According to r²SCAN, an extra Zr atom in amorphous TiB2 (relaxed from the largest voids, mean over sites) (remark: a learned potential made the glass) has a Bader charge of Zr at its equilibrium site of 1.50 e, a Bader volume of Zr at its equilibrium site of 12.7 Å³, a magnetic moment of Zr at rest of 0 μB and a shortest Zr–X distance (X = any atom), relaxed geometry of 2.38 Å.
At the r²SCAN level, Hf on Zr's site next to Nb on Zr's site in monoclinic ZrO2 (space group P21/c) (charge +1) shows a q_Bader(Zr) for one atom 3.0 Å from the defect center of 2.67 e, a q_Bader(O) for one atom 3.2 Å from the defect center of -1.30 e, a q_Bader(Zr) for one atom 3.7 Å from the defect center of 2.67 e, a q_Bader(O) for one atom 3.8 Å from the defect center of -1.22 e, a mean Bader charge per atom for 2 O atoms lying 3.9 Å from the defect center of -1.33 e and a q_Bader(O) for one atom 4.0 Å from the defect center of -1.32 e.